PBE predicts that AlGa3O6 (space group R3) has a density of 5.328 g/cm3, an average distance from each atom to its closest neighbor of 1.911 Å, an a of 5.035 Å, a lattice constant c of 14.14 Å, a mean Al–neighbor distance (6 nearest neighbors) of 1.947 Å and a mean Ga–neighbor distance (6 nearest neighbors) of 2.035 Å. PBEsol predicts that orthorhombic intermetallic LaCu3Ni2 (space group Cmmm, #65) has a density of 8.512 g/cm3, an average distance from each atom to its closest neighbor of 2.519 Å, an a of 5.074 Å, a unit-cell edge length b of 8.714 Å, a lattice constant c of 3.944 Å and a mean Ni–neighbor distance (6 nearest neighbors) of 2.470 Å. PBEsol gives Na4BrCl3 (space group Pm-3m) a density of 2.517 g/cm3, an average distance from each atom to its closest neighbor of 2.842 Å, an a of 5.683 Å, a mean Cl–neighbor distance (6 nearest neighbors) of 2.842 Å and a mean Br–neighbor distance (6 nearest neighbors) of 2.842 Å. PBE gives rhombohedral MgRuO3 (magnesium ruthenium oxide) (space group R3c, #161) a density of 5.434 g/cm3, an average distance from each atom to its closest neighbor of 1.998 Å, an a of 5.151 Å, a lattice constant c of 13.84 Å and a mean Mg–neighbor distance (6 nearest neighbors) of 2.110 Å. PBE gives trigonal Hg3Zn3Se3Te2S (space group P31m, #157) a density of 6.479 g/cm3, an average distance from each atom to its closest neighbor of 2.539 Å, an a of 7.436 Å, a lattice constant c of 7.076 Å, a mean Te–neighbor distance (4 nearest neighbors) of 2.741 Å and a mean S–neighbor distance (4 nearest neighbors) of 2.450 Å. PBEsol predicts that rhombohedral LaScAlGaO6 (space group R3, #146) has a density of 5.799 g/cm3, an average distance from each atom to its closest neighbor of 1.981 Å, an a of 5.310 Å, a lattice constant c of 13.25 Å, a mean Al–neighbor distance (6 nearest neighbors) of 1.919 Å and a mean Sc–neighbor distance (6 nearest neighbors) of 2.153 Å. r2SCAN gives hexagonal intermetallic RbSrAu10 (space group P6/mmm, #191) a density of 13.73 g/cm3, an average distance from each atom to its closest neighbor of 2.897 Å, an a of 5.724 Å, a lattice constant c of 9.134 Å, a mean Rb–neighbor distance (18 nearest neighbors) of 3.546 Å and a mean Sr–neighbor distance (18 nearest neighbors) of 3.539 Å. PBEsol gives monoclinic HfZrTi2Si8 (hafnium zirconium titanium silicide) (space group Cm, #8) a density of 5.431 g/cm3, an average distance from each atom to its closest neighbor of 2.521 Å, an a of 7.177 Å, a unit-cell edge length b of 7.199 Å, a lattice constant c of 7.212 Å and a conventional unit-cell parameter β of 104.4 degrees.